First-principles data

SrTe2F10 (C2/c) / r2SCAN+rVV10 / C46 9.1 GPa
Ti₂V₂Co (I4/mmm) / r²SCAN / C11 265 GPa / C12 91.2 GPa / C13 110 GPa / C33 267 GPa / C44 52.2 GPa / C66 57.8 GPa
Co₄Ga (P1̄) / r²SCAN / C44 56.1 GPa / C55 68.9 GPa / C66 91.1 GPa / C14 -1.3 GPa / C15 -46.8 GPa / C16 9.8 GPa
C₉H₁₆O (P3₁) / r2SCAN+rVV10 / C15 1.8 GPa
Li₄Ba₃Sn₈ (C2/m) / r²SCAN / C11 67.1 GPa / C12 12.0 GPa / C13 13.7 GPa / C22 74.3 GPa / C23 20.4 GPa / C33 64.0 GPa
NaB6C6N12H30I (R-3) / r2SCAN+rVV10 / C15 0.0 GPa
Ca₃Au₄In (R3̄m) / r²SCAN / C11 88.7 GPa / C12 52.1 GPa / C13 41.3 GPa / C33 96.1 GPa / C44 9.9 GPa / C14 2.9 GPa
ordered MgTa₀.₂₅Nb₀.₇₅N₂ (R3̄m) / r²SCAN / C11 485 GPa / C12 121 GPa / C13 102 GPa / C33 437 GPa / C44 129 GPa / C14 -5.5 GPa
C₁₀H₁₂BrNO₃ (P2₁) / r2SCAN+rVV10 / C11 26.1 GPa / C12 7.2 GPa / C13 15.9 GPa / C22 13.7 GPa / C23 7.8 GPa / C33 31.8 GPa
Ta₂Se₉ (P1̄) / r2SCAN+rVV10 / C45 4.4 GPa / C46 4.1 GPa / C56 7.1 GPa
Mn₆N (C2/m) / r²SCAN / C46 4.2 GPa
Nb₅W (Cmmm) / r²SCAN / C44 19.7 GPa / C55 14.4 GPa / C66 66.4 GPa
Ru2Al9 (P21/c) / r²SCAN / C44 59.7 GPa / C55 57.5 GPa / C66 51.1 GPa / C15 -9.7 GPa / C25 2.1 GPa / C35 -35.0 GPa
Ca₂NiPt₄Ga₃ (P4̄m2) / r²SCAN / C11 153 GPa / C12 93.4 GPa / C13 111 GPa / C33 187 GPa / C44 34.1 GPa / C66 51.5 GPa
K₂SiO₂(NH₂)₂ (P2₁/c) / r²SCAN / C44 23.0 GPa / C55 19.2 GPa / C66 20.7 GPa / C15 -0.7 GPa / C25 0.6 GPa / C35 -1.7 GPa
MnTaS4 (Pmn21) / r2SCAN+rVV10 / C44 7.2 GPa / C55 10.0 GPa / C66 59.7 GPa
Np2Rh2In (P4/mbm) / r²SCAN / C11 143 GPa / C12 90.6 GPa / C13 84.3 GPa / C33 138 GPa / C44 38.3 GPa / C66 39.4 GPa
NbMoMn4 (F-43m) / r²SCAN / C11 230 GPa / C12 60.1 GPa / C44 80.8 GPa
Y₃AuGe₃ (C2/m) / r²SCAN / C11 171 GPa / C12 60.7 GPa / C13 39.1 GPa / C22 168 GPa / C23 64.3 GPa / C33 158 GPa
BiCrO3 (Pnma) / r2SCAN+U / C11 272 GPa / C12 121 GPa / C13 156 GPa / C22 331 GPa / C23 133 GPa / C33 300 GPa
La₂I₅ (P2₁/m) / r2SCAN+rVV10 / C44 17.1 GPa / C55 14.2 GPa / C66 13.4 GPa / C15 -4.8 GPa / C25 -2.6 GPa / C35 -8.2 GPa
LiLa2VO6 (P-1) / r²SCAN / C44 35.9 GPa / C55 34.1 GPa / C66 42.5 GPa / C14 -2.2 GPa / C15 11.8 GPa / C16 11.7 GPa
Ba₂CaPtO₆ (Fm3̄m) / r²SCAN / C11 241 GPa / C12 60.3 GPa / C44 50.6 GPa
UCo₂Ge₂ (C2/m) / r²SCAN / C44 63.3 GPa / C55 66.7 GPa / C66 72.0 GPa / C15 3.9 GPa / C25 -5.6 GPa / C35 -1.3 GPa